Task: estimate the r2SCAN result for wurtzite mercury(II) selenide [P63mc].
Answer: lowest optical-branch frequency at the BZ center (negative for an imaginary mode) 18.48 cm⁻¹